DFT results

1. strained GaAs:Ge with N_Ge = 2.2×10¹³ cm⁻³ and ε = +0.5%: effective-mass theory with HSE06 parameters and dopant level, in ionisation statistics freeze-out temperature 37.6 K